We ran PBEsol ΔSCF on r2SCAN geometries on substitutional hafnium on the aluminum site (HfAl) in α-aluminum oxide [R-3c, rhombohedral] (charge -1, atom: Al with 3 O at 1.81 Å, 2.7 Å from the defect) (remark: such values missed their lab check, which had only other elements) and found that its core-level Al 2p binding-energy shift (relative to the perfect crystal) is -1.84 eV.

We ran PBEsol ΔSCF on r2SCAN geometries on Sb on N's site in wurtzite AlN [P63mc] (charge 0, atom: Al with 3 N at 1.87 Å and 1 Sb at 2.36 Å, 2.4 Å from the defect) (remark: such values missed their lab check, which had only other elements) and found that its core-level Al 2p binding-energy shift (relative to the perfect crystal) is -0.53 eV.

When an Al atom (bonded to 6 O at 1.84 to 1.99 Å; at the interface) in a stack of non-crystalline HfO2 layer over a non-crystalline Al2O3 underlayer is calculated with r2SCAN ΔSCF on HSE06 geometries (remark: atoms' shifts narrowly missed their lab check; one small model of the interface; the frozen core made Al's shifts 12% off in test molecules), the core-level Al 2p binding-energy shift (relative to the mean line inside the amorphous Al2O3) is -0.42 eV.

We ran r2SCAN ΔSCF on HSE06 geometries on an Al atom (bonded to 4 O at 1.74 to 1.85 Å; 2.1 Å from the defect's centre; 4.1 Å into the amorphous Al2O3 from the interface at the Ga face (0001) of GaN) at an O vacancy (charge +2; 3.6 Å into the amorphous Al2O3 from the interface at the Ga face (0001) of GaN) in a stack of Al2O3 on GaN(0001) (remark: atoms' shifts narrowly missed their lab check; one small model of the interface; the glass has partly ordered; includes a wider rearrangement of the stack; the frozen core made Al's shifts 12% off in test molecules) and found that its core-level Al 2p binding-energy shift (relative to the mean line inside the amorphous Al2O3 without the defect) is 1.26 eV.